Computed values

α-cristobalite SiO2(101) with 4.9 single silanols per nm², recoil ejection of O from the surface, O atom 1.50 Å below the topmost atom, with 2 O-Si bonds to the surface, recoil along the outward surface normal, 1.63 nm² cell, 0 K
functional: r²SCAN
remark: not checked against measurements
rigid dissociation energy for loss of neutral O (no atoms relaxed): 9.55 eV

Si(111), with one H on each top Si atom, then modified (H replaced by Cl: 7.8 per nm²), recoil ejection of Cl from the surface, kick along the outward normal to the Cl atom, which has 1 Cl-Si bond to the surface and is outermost, 1.15 nm² cell at 0 K
functional: PBEsol on r2SCAN geometries
remark: the same calculation in r2SCAN missed its lab check on differences between elements' cohesive energies
rigid dissociation energy for loss of neutral Cl (no atoms relaxed): 4.29 eV

Cl-terminated Ge(111) (one Cl per surface Ge atom), recoil ejection of Cl from the surface, outward normal impulse on an outermost chlorine atom bound to 1 surface germanium atom, 1.25 nm² simulation cell at 0 K
functional: PBEsol on r2SCAN geometries
remark: the same calculation in r2SCAN missed its lab check on differences between elements' cohesive energies
rigid dissociation energy for loss of neutral Cl (no atoms relaxed): 3.75 eV

β-Si3N4(0001) with 6.0 Cl and 6.0 NH per nm², recoil ejection of H from the surface, kick along the outward normal to the H atom, which has 1 H-N bond to the surface and lies 1.01 Å below the highest atom, 1.50 nm² cell at 0 K
functional: r2SCAN+rVV10 on r2SCAN geometries
remark: not checked against measurements
rigid dissociation energy for loss of neutral H (no atoms relaxed): 5.03 eV

adsorbate-free TiN(100), recoil ejection of N from the surface, kick 50° from the outward normal at a random open azimuth to the N atom, which has 5 N-Ti bonds to the surface and is outermost, 0.71 nm² cell at 0 K
functional: r2SCAN+rVV10 on r2SCAN geometries
remark: not checked against measurements
rigid dissociation energy for loss of neutral N (no atoms relaxed): 8.49 eV

bare p(2×2)-reconstructed Si₀.₅Ge₀.₅(100) surface with buckled dimers, recoil ejection of Si from the surface, Si atom 0.88 Å below the topmost atom, with 3 Si-Ge bonds to the surface, recoil along the outward surface normal, 1.22 nm² cell, 0 K
functional: r²SCAN
remark: not checked against measurements
rigid dissociation energy for loss of neutral Si (no atoms relaxed): 5.94 eV

amorphous HfO2 with 6.7 OH per nm², then modified (OH replaced by F: 0.8 per nm²), recoil ejection of F from the surface, outward normal impulse on an outermost fluorine atom bound to 1 surface hafnium atom, 1.19 nm² simulation cell at 0 K
functional: HSE06 on r2SCAN geometries
remark: not checked against measurements; a learned potential made the glass
rigid dissociation energy for loss of neutral F (no atoms relaxed): 7.21 eV

adsorbate-free NbN(100), recoil ejection of N from the surface, momentum imparted along the outward normal to the topmost atom, N, held to the surface by 5 N-Nb bonds, 0.78 nm² surface cell at 0 K
functional: PBEsol on r2SCAN geometries
remark: not checked against measurements
rigid dissociation energy for loss of neutral N (no atoms relaxed): 7.95 eV

two-dimensional WS₂ monolayer, recoil ejection of S from the surface, momentum imparted along the outward normal to the topmost atom, S, held to the surface by 3 S-W bonds, 1.39 nm² surface cell at 0 K
functional: r2SCAN+rVV10 on r2SCAN geometries
remark: not checked against measurements
rigid dissociation energy for loss of neutral S (no atoms relaxed): 6.49 eV

initially bare Cu(110), then modified (added Cl: 2.8 per nm²), recoil ejection of Cl from the surface, kick along the outward normal to the Cl atom, which has 2 Cl-Cu bonds to the surface and is outermost, 0.72 nm² cell at 0 K
functional: r²SCAN
remark: this method missed its lab check on differences between elements' cohesive energies
rigid dissociation energy for loss of neutral Cl (no atoms relaxed): 3.73 eV

pristine W(110) after an uptake of 1.2 F atoms nm⁻², recoil ejection of F from the surface, momentum imparted along the outward normal to the topmost atom, F, held to the surface by 2 F-W bonds, 0.85 nm² surface cell at 0 K
functional: r²SCAN
remark: this method missed its lab check on differences between elements' cohesive energies
rigid dissociation energy for loss of neutral F (no atoms relaxed): 5.11 eV